Al3 Cu1 La3 Pd2 (#189) | OFR2 (remark: doubtful: it includes the strain energy of another functional's geometry) | ΔEf: -0.69 eV per atom
BaZnSe2 (P42/m) | HSE | ΔEf: -1.49 eV per atom
VCl3 (P-31m) | r2SCAN+D3(BJ) | ΔEf: -1.66 eV per atom; vs observed: VCl3 (R-3): formation enthalpy -580.7 kJ/mol (298 K)
Pt1 S5 Se1 Sn2 (#8) | HSE06+D3(BJ) (remark: doubtful: it includes the strain energy of another functional's geometry) | ΔEf: -0.58 eV per atom
Ga1 N1 Ti3 (#127) | PET-OMat-S (machine-learned potential) | ΔEf: -1.03 eV per atom
Ba2YInAg2S2Se4 (C2/m) | HSE | ΔEf: -1.43 eV per atom
Fr1 Lu1 Se2 (#166) | HSE | ΔEf: -1.83 eV per atom
Al3 Fe2 Mn1 (#123) | r²SCAN (remark: doubtful: it relaxed to a cell whose proportions differ from the given one's by over 8%) | ΔEf: -0.20 eV per atom